Simulation summary

a Si dangling bond (backed by one Ge, one O and one Si) near the interface of SiO2 on Si0.5Ge0.5(001) strained to Si (0.7 Å into the Si0.5Ge0.5 from interface 2, total charge +1, reaction: Si-H → bare Si + H in a nearby bond) was studied in HISS (remark: one path at one site in one model; the products have a lower arrangement; the same calculation in HSE06 missed its lab check), where its reverse barrier equals 0.32 eV.
a •N≡Ga3 center near the interface of SiO<sub>2</sub> on GaN(1-100) (0.8 Å into the GaN from interface 1, total charge 0, reaction: N• + H2 → N-H + H) was studied in HISS (remark: one path at one site in one model; the products have a lower arrangement; not checked against measurements), where its reverse barrier equals 0.65 eV and its reaction energy (final less initial state) equals -0.48 eV.